DFT results

Ni$_{9}$SiSb$_{2}$ (space group P4/mmm), neutral Sb vacancy, supercell size: 48 atoms | SG4 | density of states within about 0.4 eV of the Fermi energy: 0.742 states/eV per atom
La$_{2}$Ni$_{3}$AlGe$_{4}$ (space group P$\bar{4}$m2) | HISS | density of states within about 0.4 eV of the Fermi energy: 0.280 states/eV per atom
Ti5RhPd4 (space group P4/mmm), Sc substituting for Ti (site 1 of 3), 1 in 20 | DFT (PBEsol) | density of states within about 0.4 eV of the Fermi energy: 1.159 states/eV per atom
Sc$_{4}$AsSbBi$_{2}$ (space group P2/m), Sn incorporated on the Bi sublattice (site 1 of 2), substituted fraction x = 1/8 | DFT (r2SCAN) | density of states within about 0.4 eV of the Fermi energy: 0.235 states/eV per atom
Ca$_{2}$RuNiGe$_{2}$ (space group P$\bar{4}$m2), neutral Ge antisite on the Ca site, supercell size: 24 atoms | DFT (PBEsol) | density of states within about 0.4 eV of the Fermi energy: 0.573 states/eV per atom
Nb$_{6}$AlSn (space group Pm$\bar{3}$) | WC | density of states within about 0.4 eV of the Fermi energy: 1.186 states/eV per atom
LaPdTl (space group P31m), Pb incorporated on the Tl sublattice, substituted fraction x = 1/9 | DFT (r2SCAN) | density of states within about 0.4 eV of the Fermi energy: 0.595 states/eV per atom
Zr3GaO (space group Cmcm) | MS-PBEl | density of states within about 0.4 eV of the Fermi energy: 0.556 states/eV per atom
TiCr2 (space group Fd-3m), Ag substituting for Ti, 25% Ag | AM05 | density of states within about 0.4 eV of the Fermi energy: 1.034 states/eV per atom
Mo$_{2}$V$_{2}$S$_{5}$Te$_{3}$ (space group Cm), Se incorporated on the Te sublattice (site 3 of 3), substituted fraction x = 1/6 | r2SCAN+D3(BJ)-ATM | density of states within about 0.4 eV of the Fermi energy: 0.514 states/eV per atom
Hf$_{3}$ZrC$_{2}$S$_{2}$ (space group P3m1) | r2SCAN-L | density of states within about 0.4 eV of the Fermi energy: 0.213 states/eV per atom
Ba$_{3}$Nb$_{2}$O$_{7}$ (space group I4/mmm), Sb incorporated on the Nb sublattice, substituted fraction x = 1/4 | hybrid DFT (HSE06) | density of states within about 0.4 eV of the Fermi energy: 0.250 states/eV per atom
Ti$_{5}$Nb$_{2}$C$_{6}$N (space group P1) | DFT (PBEsol) | density of states within about 0.4 eV of the Fermi energy: 0.285 states/eV per atom
Hf$_{2}$Ta$_{2}$SSe$_{7}$ (space group P3m1) | MN15-L | density of states within about 0.4 eV of the Fermi energy: 0.342 states/eV per atom
LuIr$_{3}$B$_{2}$ (space group P6/mmm), Sc incorporated on the Lu sublattice, substituted fraction x = 1/6 | r2SCAN-L | density of states within about 0.4 eV of the Fermi energy: 0.335 states/eV per atom
TaRuRhGa (space group I$\bar{4}$m2), Ge incorporated on the Ga sublattice, substituted fraction x = 1/8 | DFT (PBEsol) | density of states within about 0.4 eV of the Fermi energy: 0.331 states/eV per atom
Ni$_{3}$Cu$_{3}$Al$_{2}$ (space group R3m), Pt incorporated on the Cu sublattice (next to 4 Al, 1 Cu and 3 Ni), substituted fraction x = 1/12 | r2SCAN+SOC | density of states within about 0.4 eV of the Fermi energy: 0.529 states/eV per atom
FeCoNiAl (space group F$\bar{4}$3m), Ir incorporated on the Co sublattice, substituted fraction x = 1/8 | hybrid DFT (HSE06) | density of states within about 0.4 eV of the Fermi energy: 0.245 states/eV per atom | spin polarisation of the electronic states near the Fermi level: -24.58 % | total magnetization of the cell: 45.13 Bohr magnetons | largest local spin magnetic moment μ$_{spin}$: 3.453 Bohr magnetons
ScNi$_{2}$Zn$_{10}$ (space group P$\bar{1}$), Co incorporated on the Ni sublattice, substituted fraction x = 1/4 | DFT (r2SCAN) | density of states within about 0.4 eV of the Fermi energy: 0.447 states/eV per atom
Ta$_{3}$Nb$_{4}$N$_{7}$ (space group Amm2), O incorporated on the N sublattice (site 1 of 7), x_O = 7.14% | optB86b-vdW | density of states within about 0.4 eV of the Fermi energy: 0.143 states/eV per atom
Zr$_{3}$In$_{2}$Al (space group P4/mmm) | DFT (r2SCAN) | density of states within about 0.4 eV of the Fermi energy: 0.628 states/eV per atom
cupric oxide (space group P4$_{2}$/mmc), P incorporated on the O sublattice, x_P = 25% | hybrid DFT (HSE06) | density of states within about 0.4 eV of the Fermi energy: 0.215 states/eV per atom
Hf$_{4}$AlP (space group P4/mcc), Ti incorporated on the Hf sublattice, substituted fraction x = 1/16 | hybrid DFT (HSE06) | density of states within about 0.4 eV of the Fermi energy: 0.421 states/eV per atom
Ni3AgCu2Sn2 (space group P-4m2) | DFT (r2SCAN) | density of states within about 0.4 eV of the Fermi energy: 0.497 states/eV per atom